Simulation summary

compound  space group  system  theory  result
NbIr3  Pm-3m  Sb atom occupying an Ir lattice site, 1-in-24 replacement  OFR2  N(E) within ~0.4 eV of E_F 0.416 states/eV per atom
SrAuZn2Sn  I4mm  -  r²SCAN  lattice parameter along the a axis 4.482 Å; lattice constant c 11.28 Å; theoretical density 7.831 g/cc; average nearest-neighbor distance ⟨d_NN⟩ 2.804 Å; minimum distance between any two atoms 2.619 Å